Simulation summary

TiO2 rutile with mixed substitutional and interstitial Zn doping (1 Ti-site Zn and 1 Zn_i per 8 f.u.), energetically most favorable arrangement found, no external stress, P1 space group, axes of the rutile parent cell with a ≤ b, single-domain fixed-cell response at 0 K by r²SCAN+rVV10 with its own Born charges and ε∞ (remark: this method missed its lab check; functionals give different forms of the rutile cell; a very soft mode makes the permittivity uncertain along one axis; functionals disagree over twofold along one direction; functionals disagree on whether it's polar; the cell is polar, so this may be a frozen ferroelectric's response; undoped rutile TiO2 comes out much too soft) => static ε_r (E ∥ a) 149, static dielectric constant along b 103, total (ionic + electronic) dielectric constant in the c direction 115